L12 Ni3Fe (Pm-3m), Cr substituting for Ni, 1 in 24; r²SCAN; density of states within about 0.4 eV of the Fermi level: 0.685 states/eV per atom; spin polarisation near the Fermi level: -44.23 %; net spin moment of the cell: 42.98 μB; largest spin moment on one atom: 3.141 μB
Ag1 In3 P2 Te2 (P-4m2), Pb_In center (next to 2 P and 2 Te), substitution level 1/12; r²SCAN; lattice constant a: 4.347 Å; lattice constant c: 12.72 Å; mean distance from the doped site to its 4 nearest neighbours: 2.862 Å; change in volume per atom: 1.332 %
Cu1 Ir1 O5 Sr1 (C2/c); GGA-PBEsol; net magnetic moment: 0.0 μB per atom
Cl2 I4 Rb2 Zr1 (C2/m); sX-LDA; theoretical band gap: 2.5 eV